{"compound": "ferroelectric orthorhombic hafnium oxide", "system": "Mg–Ti defect pair (Mg_Hf–Ti_Hf), lowest formation energy configuration for each q", "method": "DFT-HSE06", "remark": "the pair may not be bound; the supercell may bias an open shell's anisotropy; not checked against measurements", "linear strain dependence of the formation energy under in-plane biaxial tension on (001), defect charge -3, Fermi level pinned at the valence band edge [meV/%]": -35, "linear coefficient of E_f(ε) for uniaxial stress in the [100] direction, ε > 0 in tension, charge state -3, ε_F at the VBM [meV/%]": 38}
{"compound": "α-Al2O3", "space_group": "R-3c", "system": "Hf on Al's site next to Zr on Al's site, in its lowest form at each charge", "method": "DD-r²SCAN", "remark": "the supercell may bias an open shell's anisotropy; not checked against measurements", "linear strain dependence of the formation energy under in-plane biaxial tension on (001), defect charge -1, Fermi level pinned at the valence band edge [meV/%]": -735, "dE_f/dε for uniaxial stress ∥ [100] (ε > 0 in tension, q = -1, E_F = E_VBM, min. over orientations) [meV/%]": -302, "max. dE_f/dε over orientations (uniaxial stress ∥ [100], tensile ε > 0, q = -1, E_F = E_VBM) [meV/%]": -236}
{"compound": "rutile tin dioxide", "space_group": "P4_2/mnm", "system": "Ni on the Sn site (Ni_Sn), lowest formation energy configuration for each q", "method": "DD-r²SCAN", "remark": "the spin is unsure; the supercell may bias an open shell's anisotropy; not checked against measurements", "linear strain dependence of the formation energy under in-plane biaxial tension on (001), defect charge -1, Fermi level pinned at the valence band edge [meV/%]": 63, "linear coefficient of E_f(ε) for uniaxial stress in the [100] direction, ε > 0 in tension, charge state -1, ε_F at the VBM [meV/%]": 12}
{"compound": "monoclinic zirconia", "system": "C–Si defect pair (C_O–Si_Zr), lowest formation energy configuration for each q", "method": "DFT-r2SCAN", "remark": "the supercell may bias an open shell's anisotropy; not checked against measurements", "linear strain dependence of the formation energy under in-plane biaxial tension on (001), defect charge +3, Fermi level pinned at the valence band edge [meV/%]": -35, "linear coefficient of E_f(ε) for uniaxial stress in the [100] direction, ε > 0 in tension, charge state +3, ε_F at the VBM [meV/%]": -12}
{"compound": "low quartz (silica)", "system": "S–F defect pair (S_O–F_i), lowest formation energy configuration for each q", "method": "DFT-r2SCAN", "remark": "the supercell may bias an open shell's anisotropy; not checked against measurements", "slope of the defect formation energy versus biaxial strain in the (001) plane (tensile positive) for charge state 0 [meV/%]": -195, "dE_f/dε for uniaxial stress ∥ [100] (ε > 0 in tension, q = 0, min. over orientations) [meV/%]": -106, "strain derivative of the defect formation energy for uniaxial stress along [100] (tensile strain positive), charge state 0, maximum over defect orientations [meV/%]": -41}
{"compound": "bixbyite indium oxide", "space_group": "Ia-3", "system": "Ga–Mo defect pair (Ga_In–Mo_In), lowest formation energy configuration for each q", "method": "DFT-HSE06", "remark": "the supercell may bias an open shell's anisotropy; not checked against measurements", "minimum dE_f/dε over defect orientations for biaxial tensile strain in the (001) plane, q = +2, E_F at the VBM [meV/%]": 95, "(dE_f/dε_∥)_max over orientations, (001) biaxial strain, tension positive, q = +2, E_F = E_VBM [meV/%]": 137, "dE_f/dε for uniaxial stress ∥ [110] (ε > 0 in tension, q = +2, E_F = E_VBM, min. over orientations) [meV/%]": 16, "max. dE_f/dε over orientations (uniaxial stress ∥ [110], tensile ε > 0, q = +2, E_F = E_VBM) [meV/%]": 58}